Gd3NbO7 (P-1), (010) surface, ending in half a plane of O over 2 O, 2 Gd, 2 Gd, 2 O, 2 O and 2 O, from the bulk band edges
functional: hybrid DFT (HSE06)
conduction band minimum below the vacuum level: 2.25 eV

trigonal Zn$_{2}$Cu$_{2}$Ca$_{3}$P$_{4}$ (10-11) (P-3m1), terminated by Ca (out of CaP), with Cu, P (out of CaP) and P beneath, from the bulk band edges
functional: DFT (r2SCAN)
conduction band minimum below the vacuum level: 2.11 eV

trigonal AlGaAg$_{2}$O$_{4}$ (10-10) (P-3m1), AgO$_{2}$-terminated, with GaAl beneath, from the bulk band edges
functional: DFT (r2SCAN)
conduction band minimum below the vacuum level: 4.36 eV

CsI4 (P21/c), (100) surface, ending in half a plane of I over half a plane of I and I, from the bulk band edges
functional: hybrid DFT (HSE06)
conduction band minimum below the vacuum level: 3.99 eV

Ta2O5 (Pbam), (110) surface, ending in O over O and Ta, from the bulk band edges
functional: DFT (r2SCAN)
conduction band minimum below the vacuum level: 4.10 eV
experimental value: Ta2O5 (phase not stated): electron affinity 3.3 eV

monoclinic Zn$_{2}$Si$_{2}$AsP$_{3}$ (11-1) (C2), SiP-terminated, with ZnP beneath, from the bulk band edges
functional: DFT (r2SCAN)
conduction band minimum below the vacuum level: 4.04 eV

monoclinic yttrium oxide (100) (C2/m), YO-terminated, with O beneath, from the bulk band edges
functional: DFT (r2SCAN)
conduction band minimum below the vacuum level: 0.12 eV
experimental value: Y2O3 (Ia-3): electron affinity 1.84 eV

beta-manganese tetraborate (100), O-terminated, with B beneath, from the bulk band edges
functional: r2SCAN+U
conduction band minimum below the vacuum level: 3.84 eV

tetragonal CoCu$_{2}$Ba$_{2}$O$_{2}$S$_{2}$ (101) (I4/mmm), terminated by a half layer of O, with Ba beneath, from the bulk band edges
functional: DFT (r2SCAN)
conduction band minimum below the vacuum level: 2.16 eV

rhombohedral BaTi$_{4}$P$_{6}$O$_{24}$ (10-11) (R-3), O-terminated, with O, PO$_{2}$ and Ti beneath, from the bulk band edges
functional: hybrid DFT (HSE06)
conduction band minimum below the vacuum level: 6.58 eV

trigonal Ba$_{3}$P$_{2}$S$_{8}$ (barium orthothiophosphate) (P-3m1), (10-10)-oriented surface, terminated by a half layer of Ba, with 2 S beneath, from the bulk band edges
functional: r2SCAN+rVV10
conduction band minimum below the vacuum level: 2.92 eV

orthorhombic ZnBa$_{2}$Sb$_{2}$ (130) (Ibam), Ba-terminated, with Sb and BaSb beneath, from the bulk band edges
functional: hybrid DFT (HSE06)
conduction band minimum below the vacuum level: 2.09 eV